| crystal | symmetry | case | method | remark | result |
|---|---|---|---|---|---|
| the reaction CH2C(O)CHC(C)O* → CH2C(O)CHCC* + O* on Ru(10-11) | - | - | harmonic transition-state theory on RPBE//rev-vdW-DF2 | - | log10 of the forward rate constant in s⁻¹ at 200 °C 3.4; log10 of the forward rate constant in s⁻¹ at 300 °C 5.2; log10 of the forward rate constant in s⁻¹ at 400 °C 6.5; lg(k<sub>rev</sub>/s⁻¹) at 300 °C, site-normalised, unit coverages -3.1 |
| gaseous LuI3 | - | name: lutetium triiodide | CCSD(T)//ωB97X-D3(BJ) | not checked against measurements | VIE 9.61 eV; adiabatic ionization energy (AIE) 9.22 eV; adiabatic EA 1.76 eV |
| NH<sub>2</sub>/H-terminated Si(100)-(2×1) (one of each per dimer, all NH<sub>2</sub> on one side of the row) | - | etch step (*Si)2(*SiH)Si(NH2) + HF(g) → (*Si)2(*SiH)SiF + NH3(g) (HF replacing NH2), 1.18 nm² surface cell | r2SCAN+rVV10 | - | ΔE<sub>ZPE</sub>, adsorbed reactant to TS 0.04 eV; change in zero-point energy from the separated reactants to the transition state 0.13 eV; ΔE<sub>ZPE</sub> of adsorption into the pre-reaction state 0.1 eV; ΔE<sub>ZPE</sub> (separated reactants → separated products) 0.04 eV |
| CaF2 | Fm-3m | Sc on Ca's site | DD-RSH-CAM | this method missed its lab check | max. stable charge state q 1 e; minimum stable charge state -3 e |
| isolated neutral H–Lu atom pair | - | lowest electronic state found, relative to the separated-atom limit | scalar-relativistic CCSD(T) | not checked against measurements | interaction energy ΔE<sub>int</sub> at 0.07 Å 7824.6 eV; interaction energy ΔE<sub>int</sub> at 0.1 Å 4465.9 eV; interaction energy ΔE<sub>int</sub> at 0.125 Å 3067.8 eV; interaction energy ΔE<sub>int</sub> at 0.15 Å 2210.1 eV; interaction energy ΔE<sub>int</sub> at 0.2 Å 1239.0 eV; interaction energy ΔE<sub>int</sub> at 0.25 Å 748.4 eV |
| amorphous SiC:H dielectric whose H atomic fraction is 42% (represented by Si<sub>40</sub>C<sub>44</sub>H<sub>60</sub>) | - | one H2 molecule, at the critical doorway of a single cell, a ring made of 12 Si and 12 C, centred 1.54 Å from the nearest atom in the unperturbed glass structure, closest approach (H–H) of 1.50 Å | transition-state theory on r2SCAN+rVV10 | not checked against measurements; the glass is a bond-switching model; uncertain by an order of magnitude or more; a real film may be far more permeable | decadic logarithm of the gas permeability coefficient in mol·m⁻¹·s⁻¹·Pa⁻¹ for that cell at infinite dilution and 25 °C -28.7; decadic logarithm of the gas permeability coefficient in mol·m⁻¹·s⁻¹·Pa⁻¹ for that cell at infinite dilution and 200 °C -22.9; decadic logarithm of the gas permeability coefficient in mol·m⁻¹·s⁻¹·Pa⁻¹ for that cell at infinite dilution and 400 °C -20.0 |
| short-circuited Re(0001)/Pca2_1-HfO<sub>2</sub>(001)/Re(0001) heterostructure | - | 8 cation planes thick, hcp Re strained to fit the film, abrupt single-domain model, polarization counted from cubic fluorite, planes counted from the interface that the polarization points away from | r2SCAN+rVV10 | not checked against measurements; the electrode is strained by up to 5.3% | N(E<sub>F</sub>) in cation plane 1 0.080 per eV per cation; N(E<sub>F</sub>) in cation plane 2 0.0048 per eV per cation; N(E<sub>F</sub>) in cation plane 3 0.00026 per eV per cation; N(E<sub>F</sub>) in cation plane 4 1.9e-05 per eV per cation; N(E<sub>F</sub>) in cation plane 5 4.5e-05 per eV per cation; N(E<sub>F</sub>) in cation plane 6 0.00050 per eV per cation |
| the gas-phase dissociative electron attachment e⁻ + AlCl2(SMe) → AlCl(SMe)⁻ + Cl | - | - | CCSD(T)//ωB97X-D3(BJ) | not checked against measurements | thermochemical threshold E<sub>th</sub>(0 K) 2.89 eV |
| near-interface trivalent silicon (two Si back bonds, one O back bond), HfO<sub>2</sub>/SiO<sub>2</sub> bilayer on Si(001) | - | 0.5 Å into the Si from interface 4, the lower (001) face of Si against SiO2, total charge 0, reaction: Si-H + H′2 → Si-H′ + HH′ | HISS + transition-state theory with a kT/h prefactor | one path at one site in one model; the same calculation in HSE06 missed its lab check | common logarithm of the zero-point-corrected back-reaction rate in s⁻¹ at 125 °C -17.7; common logarithm of the zero-point-corrected back-reaction rate in s⁻¹ at 400 °C -5.0 |
| monoclinic ordered Hf<sub>0.5</sub>Zr<sub>0.5</sub>O<sub>2</sub> | Pc | complex of a Si-for-Hf substitution and a C-for-O substitution, ordered alloy, lowest-energy configuration for each charge state | HSE06 | the supercell may bias an open shell's anisotropy; not checked against measurements | lowest eigenvalue of the elastic dipole tensor in charge state +1, with the Fermi level at the VBM (positive for lattice expansion) -0.5 eV; intermediate principal value of the elastic dipole tensor (positive = expansive) for charge state +1, Fermi level at the VBM 3.2 eV; maximum principal elastic dipole, charge +1, E<sub>F</sub> − E<sub>VBM</sub> = 0 (positive for expansion) 13.2 eV |
| polar orthorhombic ZrO<sub>2</sub> containing Ge on 6.25% of cation sites and uncompensated V_O on 1.56% of O sites | - | zero pressure, single Zr<sub>30</sub>Ge<sub>2</sub>O<sub>63</sub> SQS realization, uniform (no nucleation or domain walls) switching via Pbcm with through-plane O displacement past the cations | LDA | the same calculation in r2SCAN+rVV10 missed its lab check; real films switch at far lower fields | intrinsic coercive field from max. dE/dP along the path, forward switching 14.1 MV/cm; E<sub>c</sub>,int from the path's maximum slope, backward direction 13.7 MV/cm |
| monolayer α-In<sub>2</sub>Se<sub>3</sub> | - | at -1% biaxial strain, in a form that is polar, but stacked as AbBaC, on the polar form's lattice | r2SCAN+rVV10 | not checked against measurements | total-energy difference E − E(polar) 8.54 meV per 5-atom cell |
| the reaction Al(CH3)2Cl2* + Rh(CO)2* → Rh(CH3)(CO)2* + Al(CH3)Cl2* on Al/Rh-terminated RhAl(110) | - | - | RPBE//rev-vdW-DF2 | this method puts whole depositions too far uphill | reaction energy at infinite separation of the adsorbed species 0.05 eV |
| F-doped silicon oxide (SiOF) with 7 at.% F (amorphous Si<sub>36</sub>F<sub>8</sub>O<sub>68</sub> model) | - | reaction Si-F + HBr → Si-Br + HF of one molecule with one Si-F bond, mean of representative bonds, n = 3 | r2SCAN on r2SCAN+rVV10 geometries | the same calculation in r2SCAN+rVV10 missed its lab check on reaction energies; the glass is a bond-switching model | reaction energy E<sub>rxn</sub> (w.r.t. the isolated molecule and bare glass, by-product outgassed, negative if downhill) 0.96 eV |
| SiHMe3 adsorbed on α-cristobalite SiO2(101) with 4.9 Si-CH3 per nm² | - | adsorbed as the whole molecule, 0.61 per square nanometre | HSE06-D3//r2SCAN+rVV10 | not checked against measurements | adsorption energy (negative if bound) -0.37 eV |
| gaseous PH2F | - | name: fluorophosphine | ωB97M-V//ωB97X-D3(BJ) | the ion is at best metastable | P 3p component of the MO hosting the attached electron after geometry relaxation of the anion 73 %; F 2p component of the MO hosting the attached electron after geometry relaxation of the anion 14 %; contribution from outside the free atoms' occupied shells to the extra electron's orbital in the optimised anion 10 %; root-mean-square radius of the excess electron's orbital at the optimized anion geometry 2.0 Å |
| monoclinic zirconium tetraiodide | C2/c | - | rev-vdW-DF2 | has imaginary modes | energy of a P-1 polymorph relative to this structure 0.059 eV per atom; energy of a P2/c polymorph relative to this structure 0.001 eV per atom |
| aqueous cleavage of the Si-Si bond of SiF-Si across the dimer of a nine-atom cage cut from Si(100) and capped with H (a cluster model of silicon) by F⁻ | - | with 3 extra explicit water molecules and 1 M etchant, via an associative route | ωB97M-V/SMD//B3LYP-D4 | this method missed its lab check | activation free energy at 25 °C (largest rise from the reactants or any earlier minimum) 40.2 kJ mol⁻¹; log₁₀(k<sub>TST</sub>/s⁻¹) per bond (25 °C, [etchant] = 1 M) 5.8; log10 of the dilute-limit bimolecular TST rate constant per bond in M⁻¹ s⁻¹ at 25 °C 5.8 |
| the reaction Rh(cod)Cp(g) + 35/2 H2(g) → Rh(s) + 13 CH4(g) | - | cod: 1,5-cyclooctadiene | optB88-vdW//rev-vdW-DF2 | this method missed its lab check, putting depositions too far uphill | reaction energy (electronic) -13.93 eV; Δ<sub>r</sub>G at 200 °C, p<sub>i</sub> = 1 bar for every gas -9.23 eV; Δ<sub>r</sub>G at 300 °C, p<sub>i</sub> = 1 bar for every gas -8.78 eV; Δ<sub>r</sub>G at 400 °C, p<sub>i</sub> = 1 bar for every gas -8.27 eV |
| amorphous In-Ga-Zn oxide (In:Ga:Zn = 5:1:6) | - | O atom (bonded to 2 In and 2 Zn; 3.08 Å from the defect) at interstitial H (charge +1; as a hydroxyl; nearest metals Zn at 2.4 Å, Zn at 2.6 Å, In at 2.7 Å, In at 2.9 Å and Zn at 3.0 Å) | r2SCAN | not checked against measurements; a learned potential made the glass; without the cell's charged background, about 0.2 eV higher per unit of positive charge; with the core hole its sign may differ | initial-state contribution to the O 1s binding energy shift from the average over O atoms in the defect-free film 0.00 eV; initial-state oxygen 1s core-electron binding energy minus that of the same atom without the defect 0.09 eV |
| amorphous multicomponent oxide with In, Ga and Zn cations in a mole ratio of 2:1:2 | - | In atom (neighbours O at 2.04, 2.06, 2.16 and 2.27 Å; H at 1.80 Å; nearest metal Zn at 2.78 Å; 1.8 Å from the defect) at interstitial H (charge -1; as H on metal; nearest metals In at 1.8 Å, Zn at 1.8 Å, In at 3.0 Å, Zn at 3.1 Å and Zn at 3.2 Å) | r2SCAN | not checked against measurements; a learned potential made the glass; usually not the lowest form at this charge; without the cell's charged background, about 0.2 eV higher per unit of positive charge; with the core hole its sign may differ | initial-state contribution to the In 1s binding energy shift from the average over In atoms in the defect-free film -0.30 eV; initial-state indium 1s core-electron binding energy minus that of the same atom without the defect -0.12 eV |
| Mo adatom on a free-standing 1T-PtS<sub>2</sub> monolayer containing a single top-layer S vacancy | - | - | rev-vdW-DF2 on r2SCAN+rVV10 geometries | the same calculation in r2SCAN+rVV10 missed its lab check; a lower state that displaces an atom of the sheet isn't counted | binding energy at the most stable site, relative to the free atom (positive = bound) 4.66 eV; energy change from an adatom on the pristine sheet to the most stable site -1.89 eV |
| splitting of SiH<sub>3</sub>OH* into SiH<sub>3</sub>* and OH* on the Mo<sub>5</sub>Si<sub>3</sub>(110) surface with silicon as the outermost layer | - | - | rev-vdW-DF2 | not checked against measurements | reaction energy at infinite separation of the adsorbed species -0.32 eV |
| gas-phase EI fragmentation ZrCl<sub>2</sub>(OH) + e⁻ → [ZrCl(OH)]⁺ + Cl + 2e⁻ | - | - | CCSD(T)//ωB97X-D3(BJ) | not checked against measurements | thermochemical threshold E<sub>th</sub>(0 K) 12.10 eV |